First-principles data

We ran RPBE on the interfacial carbon interstitial in coincidence-matched CoSi₂(111)/Ru(0001) with the CoSi₂ slab terminated by Si (Γ = 1/0.86 atoms/nm², 7:13 interface supercell, twisted by 5.2°, Ru lattice strained 2% and 2%) (remark: not checked against measurements; an idealized interface, with no sites tried inside the Ru; it's nearly two separate defects in one place; it has slipped into the other material's first layer) and found that its segregation energy from its most stable form, which pushes one Co off its site into an interstice, in bulk CoSi2 (negative if bound) (most stable site) is -2.04 eV.